{"formula": "cubic ZrN (zirconium nitride)", "sg": "#225", "case": "H bound to the N vacancy, H in 6-fold Zr coordination", "xc": "r2SCAN meta-GGA", "minimum H-Zr distance [Å]": 2.31, "off-centre distance of hydrogen from the closest ideal nitrogen site (vacated) [Å]": 0.00}